DFT results

Experimentally, unstrained BN (cubic, F-43m) has a band gap of 6.4 eV. boron nitride in F-43m (+1.2% [001] uniaxial strain) was studied in optB88-vdW, where its calculated VBM–CBM gap equals 4.55 eV.
Mo1 V1 W2 in Fm-3m was studied in HSE06, where its calculated VBM–CBM gap equals 0.00 eV.
Cd2 Pb4 Se1 Te5 in P3m1 was studied in HSE06, where its calculated VBM–CBM gap equals 0.51 eV.
Experimentally, unstrained RhSn2 (C16, I4/mcm) has a band gap of 0 eV (a metal, no gap). Within rev-vdW-DF2, RhSn2 in Fm-3m (+2% biaxial strain in the (001) plane) is found to have a calculated VBM–CBM gap of 0.00 eV.
Bi1 Mg2 P1 Rb2 in P4mm was studied in B3PW91, where its calculated VBM–CBM gap equals 1.66 eV.
Within LDA, Ge7 Mo2 Si1 W2 in I4mm is found to have a calculated VBM–CBM gap of 0.00 eV.
AgInGa2 in Pmm2 was studied in optB88-vdW, where its calculated VBM–CBM gap equals 0.00 eV.
Experimentally, unstrained CrB2 (P6/mmm) has a band gap of 0 eV (a metal, no gap). AlB2-type chromium diboride in P6/mmm ((11-20) in-plane biaxial strain of +0.75%) was studied in HSE06, where its calculated VBM–CBM gap equals 0.00 eV.